## monoclinic CaO2(010) slab (C2/c, #15), 5.3 Å thick film
TM results
IP: 3.07 eV

## monoclinic AlNb2W5 (Pm, #6)
r2SCAN meta-GGA results
volumetric mass density: 14.45 g/cm³
mean nearest-neighbour distance: 2.731 angstrom
lattice parameter along the a axis: 5.513 angstrom
lattice parameter b: 4.508 angstrom
unit-cell edge length c: 5.516 angstrom
interaxial angle β in the conventional cell: 108.4 deg

## orthorhombic As3Ga2In2Sb (Pmm2, #25), substitutional Hg impurity at the Ga site (HgGa) (next to 4 As), on 1 of 8 sublattice sites
r2SCAN meta-GGA results
lattice parameter along the a axis: 4.249 angstrom
lattice parameter b: 8.486 angstrom
unit-cell edge length c: 6.060 angstrom
average nearest-neighbor distance at the 4-coordinate dopant site: 2.655 angstrom
atomic volume change ΔΩ/Ω0: 1.059 %

## monoclinic AuFeLa3(010) slab (C2/m, #12), 7.7 Å thick film
HSE06 hybrid DFT results
remark: doubtful
electron work function: 2.57 eV

## ScIn3Al4N8 (P3m1), Cd substituting for Al (site 2 of 4), 25% Cd
DD-r2SCANH results
calculated largest Eg near the Fermi energy: 0.529 eV
calculated energy gap between occupied and unoccupied states: 0.000 eV

## tetragonal BiGaGe2(110) slab (I-42d, #122), 4.2 Å thick film
HSE06 hybrid DFT results
electron work function: 4.33 eV

## monoclinic Ga6Ni5 (C2/m, #12), neutral O interstitial (O_i), 33-site supercell
HSE12 results
density of states within about 0.4 eV of the Fermi energy: 0.255 states/eV per atom

## monoclinic Ag3BaSb2(110) slab (C2/m, #12), 13.2 Å thick film
HISS results
calculated energy gap: 0.00 eV

## trigonal InSbSn (P3m1, #156)
DFT (PBEsol) results
density of states within about 0.4 eV of the Fermi energy: 0.418 states/eV per atom

## tetragonal MoPt3 (P4/mmm, #123)
PBEsol+DMFT results
maximum long-time d-shell magnetic moment in the paramagnetic phase: 0.164 μ_B
maximum short-time (τ = 0) d-shell moment: 1.776 μ_B

## orthorhombic Cr2MnO8Ta (Cmmm, #65)
r2SCAN+rVV10 results
remark: not the ground state
density of states within about 0.4 eV of the Fermi energy: 0.237 states/eV per atom
spin polarization near EF: 99.98 %
maximum atom-resolved spin moment: 2.762 μ_B

## orthorhombic Nb14PtW (Cmmm, #65), substitutional vanadium impurity at the Nb site (site 3 of 6), on 1 of 28 sublattice sites
r2SCAN meta-GGA results
density of states within about 0.4 eV of the Fermi energy: 1.006 states/eV per atom